Calculations on trigonal HfPtS4 (space group P-3m1) with r²SCAN+D3(BJ) yield a theoretical density of 6.778 g/cm3, a mean NN distance of 2.459 angstrom, a cell parameter a of 3.576 angstrom, a cell parameter along the c axis of 11.10 angstrom and a mean Pt-site bond distance (CN = 6) of 2.393 angstrom. Calculations on monoclinic B3AlN3As (space group Cm) with HISS yield a B_0 of 255 GPa. Calculations on monoclinic Hf2GeSiO8 (space group C2/m) with SevenNet-0+D3(BJ) (machine-learned potential) yield a lowest optical-branch frequency at the BZ center (negative for an imaginary mode) of 75.00 cm⁻¹. Calculations on trigonal VMoSi4C6 (space group P3m1) with HSE06 yield a lowest optical-branch frequency at the BZ center (negative for an imaginary mode) of 87.56 cm⁻¹. With TASK, we obtain for rhombohedral zinc silicon nitride (space group R3m) (at 5 gigapascals) a calculated E_gap of 1.9 eV. Calculations on monoclinic BeCdSe2 (space group Cm) (at 1 gigapascals) with evGW@r²SCAN yield a calculated E_gap of 3.0 eV. With AM05, we obtain for rhombohedral Sn2Ge3SiN8 (space group R3m) (under uniaxial strain of -1.5% in the [0001] direction) a calculated E_gap of 1.7 eV. Calculations on trigonal Ti4S2Se5Te (space group P3m1) with r²SCAN+rVV10 (remark: without LO-TO splitting) yield a maximum zone-center phonon frequency (no LO-TO splitting) of 352 cm⁻¹. Calculations on tetragonal BaZnGa2Al (space group I-4m2) (under uniaxial strain of +2% in the [001] direction) with r2SCAN yield a N(E) within ~0.2 eV of E_F of 0.309 states/eV per atom, an energy difference ΔE with respect to the unstrained lattice of 1.691 meV per atom and a uniaxial tensile stress (negative in compression) of 1.246 GPa. Calculations on cubic potassium zinc fluoride with HSE06 yield a calculated minimum vertical band gap of 7.859 eV. With r2SCAN, we obtain for orthorhombic Ta2HfW5 (space group Pmm2) a bulk resistivity at room temperature of 67 μΩ·cm. Calculations on cubic SrErIr4 (space group F-43m) with PET-OMat-S (machine-learned potential) yield a polycrystalline longitudinal sound velocity of 4.015 km/s, an aggregate shear-wave velocity V_S of 1.912 km/s and a Θ_D (elastic) of 241.6 K. With vdW-DF3-opt2, we obtain for WMoSn (space group I4/mmm) (-1% biaxial strain in the (001) plane) a N(E) within ~0.2 eV of E_F of 0.337 states/eV per atom. Calculations on tetragonal BeHg2Zn2Se5 (space group I-4m2) (under uniaxial strain of +2.4% in the [100] direction) with r2SCAN (remark: without LO-TO splitting) yield a maximum zone-center phonon frequency (no LO-TO splitting) of 463 cm⁻¹. Calculations on monoclinic Mg2ZrSO3 (space group Cm) with r2SCAN yield a frequency of the highest optical mode at Γ in the computed cell of 675.4 cm⁻¹ and an excess enthalpy over a mechanical mixture of C2/m Mg2ZrO4 and C2/m Mg2ZrS4 of 62.24 meV per atom. Calculations on PtCoO2 (space group R-3m) with PET-OMAD-S (machine-learned potential) yield a mean atomic volume of 10 Å3/atom. Calculations on TaNb5AsSb5 (space group Imm2) with HSE06 yield a N(E) within ~0.4 eV of E_F of 0.261 states/eV per atom. Calculations on rhombohedral InGaAl2N4 (space group R-3m) (at 5 gigapascals) with HSE06 yield a calculated minimum vertical band gap of 3.982 eV. Calculations on tetragonal InAlP2 (space group P-4m2) (at 1.5 gigapascals) with PBEsol (remark: without LO-TO splitting) yield a maximum zone-center phonon frequency (no LO-TO splitting) of 430 cm⁻¹. Calculations on rhombohedral In2GaAl2P5 (space group R3m) with r2SCAN yield a heat of formation of -0.5 eV per atom. With PBEsol, we obtain for trigonal TiAuZn (space group P-3m1) (with the lattice vectors of TiRhZn) a bulk resistivity at room temperature of 22 μΩ·cm. With r2SCAN, we obtain for tetragonal K2ClBr (space group P4/mmm) (remark: without LO-TO splitting) a maximum zone-center phonon frequency (no LO-TO splitting) of 148 cm⁻¹. Calculations on tetragonal SnSbO2I (space group I4mm) with LDA yield a calculated E_gap of 1.3 eV. Calculations on trigonal SrLaAu2Sb2 (space group P-3m1) with PBEsol yield a Poisson's ratio from the Hill-averaged bulk and shear moduli of 0.291, a polycrystalline longitudinal sound velocity of 3.417 km/s, an aggregate shear-wave velocity V_S of 1.855 km/s and a Θ_D (elastic) of 206.0 K. Calculations on trigonal ZrMo2S8 (space group P-3m1) with LDA yield a mean atomic volume of 23 Å3/atom. Calculations on tetragonal BeHg3Te4 (space group P-4m2) with PET-MAD-S 1.6 (machine-learned potential) yield a heat of formation of -0.2 eV per atom. With HSE06, we obtain for cubic AuNi (space group Pm-3m) (remark: without LO-TO splitting) a maximum zone-center phonon frequency (no LO-TO splitting) of 205 cm⁻¹. Calculations on rhombohedral Mn2Ge3S2Se3 (space group R3m) (at 0.5 gigapascals) with PBEsol (remark: without LO-TO splitting) yield a maximum zone-center phonon frequency (no LO-TO splitting) of 245 cm⁻¹. Calculations on In3AlAs2Bi2 (space group P3m1) with r2SCAN yield a mean atomic volume of 32 Å3/atom. With HSE06, we obtain for CsRbLi2Sn2S4 (space group Cm) (remark: doubtful: it relaxed to a cell whose proportions differ from the given one's by over 8%) a mean atomic volume of 30 Å3/atom. With PBEsol, we obtain for tetragonal Rb2SeCl4I2 (space group I4/m) a heat of formation of -1.1 eV per atom. Calculations on monoclinic Cd3Zn2Se3STe (space group Cm) (under uniaxial strain of +1% in the [010] direction) with vdW-DF3-opt1 yield a calculated E_gap of 0.3 eV.